AlLiSiS₄ [No. 82] | r²SCAN+rVV10 | density: 2.22 g/cm³ | energy above competing phases: 12 meV/atom | cohesive energy: 4.36 eV/atom
cadmium telluride [No. 164] | r²SCAN+rVV10 | density: 5.93 g/cm³ | energy above competing phases: 89 meV/atom | cohesive energy: 2.34 eV/atom; vs experiment: CdTe (zincblende, F-43m): density 5.87 g/cm³, cohesive energy 2.08 eV per atom
Ba3V2S8 [R-3m] | PBE | density: 3.70 g/cm³ | energy above competing phases: -51 meV/atom | cohesive energy: 4.61 eV/atom
Mn₄As₂Te [No. 119] | r²SCAN+rVV10 | density: 5.08 g/cm³ | energy above competing phases: 37 meV/atom | cohesive energy: 3.63 eV/atom
TlMn₂As₂ [No. 139] | r²SCAN | density: 6.92 g/cm³ | cohesive energy: 3.16 eV/atom | states at Fermi level: 0.237 per eV per atom
NaFeS2 [R3m] | r²SCAN | density: 3.21 g/cm³ | energy above competing phases: 97 meV/atom | cohesive energy: 3.72 eV/atom
TiRbF₄ [No. 63] | r²SCAN+U | density: 3.40 g/cm³ | energy above competing phases: -44 meV/atom
VScCl₂F₄ [No. 1] | r²SCAN+U | density: 3.11 g/cm³ | energy above competing phases: 95 meV/atom
Bi₂Sr₂Ba [No. 164] | r²SCAN+rVV10 | density: 5.54 g/cm³ | energy above competing phases: 6 meV/atom | cohesive energy: 3.37 eV/atom
TiKIO₆ [No. 149] | PBE | density: 3.59 g/cm³ | energy above competing phases: 26 meV/atom | cohesive energy: 4.42 eV/atom
CuNCl [No. 164] | r²SCAN+D3 | density: 3.38 g/cm³
LuAuSn [F-43m] | r²SCAN+rVV10 | density: 11.48 g/cm³ | energy above competing phases: -151 meV/atom | cohesive energy: 4.85 eV/atom